Within HISS+SOC, a CuNiLa2Ge2(11-20) slab (#187) (film thickness 4.2 Å) is found to have an electronic DOS in a window of about ±0.2 eV centered on the Fermi energy of 0.359 states/eV per atom.
a CuAg3(110) slab (#123) (film thickness 6.0 Å) was studied in r²SCAN+SOC (remark: doubtful), where its electronic DOS in a window of about ±0.2 eV centered on the Fermi energy equals 0.392 states/eV per atom.
Within GGA-PBEsol, the (110) surface of ScPtAgZn (F-43m) (6.8 Å film) is found to have an electronic DOS in a window of about ±0.2 eV centered on the Fermi energy of 0.628 states/eV per atom.
Within EV93, the (010) surface of HfPdSi2 (Pmc21) (13.9 Å film) is found to have an electronic DOS in a window of about ±0.2 eV centered on the Fermi energy of 0.600 states/eV per atom.
Within DFT-LDA, In2BiTe (Cmcm) is found to have an electronic DOS in a window of about ±0.2 eV centered on the Fermi energy of 0.327 states/eV per atom.
Within GGA-PBEsol, a ZnCr2C(11-20) slab (#166) (film thickness 8.4 Å) is found to have an electronic DOS in a window of about ±0.2 eV centered on the Fermi energy of 0.882 states/eV per atom, a DOS spin polarization near E_F of 21.56 % and a maximum site-projected spin moment of 2.309 Bohr magnetons.
A film, in (110) orientation, of platinum digermanide (around 11 angstroms thick, outermost platinum swapped out for iridium) was studied in GGA-PBEsol, where its electronic DOS in a window of about ±0.2 eV centered on the Fermi energy equals 0.460 states/eV per atom.
Within WC, an Al4Co3Mn(110) slab (#123) (film thickness 4.0 Å) is found to have an electronic DOS in a window of about ±0.2 eV centered on the Fermi energy of 1.158 states/eV per atom and a maximum site-projected spin moment of 3.129 Bohr magnetons.